According to HSE06 on r²SCAN geometries, an In atom (neighbours O at 2.06, 2.06, 2.19 and 2.20 Å; nearest metal Zn at 2.73 Å; 1.78 Å from the defect) with the most spin in its sphere at an O vacancy with one H 2.6 Å away (charge 0; as H on metal; the missing O was bonded to 3 In and 1 Zn; the metals nearest to the vacant site are In at 1.8 Å, Zn at 1.9 Å, In at 2.2 Å, In at 2.7 Å and In at 3.4 Å) in amorphous InZnO_x (In/Zn = 2/1) (remark: not checked against measurements; a learned potential made the glass; the structure isn't a minimum in HSE06; it may ionize in a larger cell; this method's Ga and In couplings were 30 to 70% too small in two measured radicals; the isotropic part lacks core polarization; this form is never the stable one in HSE06) has a Fermi contact term for ¹¹⁵In of 2009 MHz, a ¹¹⁵In hyperfine interaction along the principal axis of weakest coupling of 1906 MHz, a principal value of A(¹¹⁵In) with the second-largest magnitude of 1910 MHz and a strongest principal hyperfine coupling to the indium-115 nucleus of 2210 MHz.
At the ωB97M-V//ωB97X-D3(BJ) level, the gas-phase dissociative electron attachment e⁻ + LaCl2(NEt2) → LaCl(NEt2)⁻ (rearranged) + Cl (remark: not checked against measurements) shows an Eth (thermochemical, 0 K) of 4.57 eV.
According to ωB97X-D3(BJ), the precursor complex in the gas-phase ligand metathesis of WBr₅ with TiCl₄ giving WBr₄Cl and TiBrCl₃ (multiplicity = 2) has a Ti–Br distance (bond formed in the reaction) of 3.85 angstrom and a Mayer bond order (MBO) of the Ti–Br bond created during the reaction of 0.02.
At the binary-encounter-Bethe (BEB) theory on G0W0 levels//ωB97X-D3(BJ) level, gaseous ZrCl2(OiPr) (name: dichloro(isopropoxo)zirconium) (remark: not checked against measurements) shows a peak electron-impact TICS of 21.9 Å² and an electron kinetic energy at the ionisation cross-section peak (E_peak) of 72 eV.